crystal & space group & case & functional & calculated band gap [eV] & expt. \\
\hline
chalcopyrite CuGaSe2 & I-42d & +1.5% biaxial strain in the (001) plane & DFT-PBE & 0.00 & unstrained CuGaSe2 (chalcopyrite, I-42d): band gap = 1.7 eV \\
indium vanadium telluride (InVTe3) & P3m1, No. 156 & (0001) plane strained biaxially by -2% & DFT (LDA) & 0.00 & - \\
Mo3TaS6Se2 & P3m1 & - & DFT (LDA) & 0.00 & - \\
Sr6SiGeO2 & Pmma & +2.4% biaxial strain in the (001) plane & DFT-PBE & 0.26 & - \\
ordered AgTa0.5Nb0.5O3 & R3, No. 146 & (0001) plane strained biaxially by +1.2% & HSE06@PBE & 3.79 & - \\
ordered LaBr1.5I1.5 & P-6, No. 174 & - & PW91 & 2.62 & - \\
lead sodium oxide (PbNaO2) & P4/mmm, No. 123 & - & DFT (LDA) & 0.00 & - \\
defect chalcopyrite Al2CdTe4 & - & +1% uniaxial deformation along [100] & PBE0@PBE & 2.93 & - \\